{"formula": "ScHf6N8", "sg": "Fm-3m", "case": "dilute Ta solute", "xc": "r²SCAN", "dilute heat of solution of Ta [eV]": -1.47, "Ta solution enthalpy at saturation [eV]": -0.07, "change in supercell volume due to one Ta atom [Å3]": 1.0}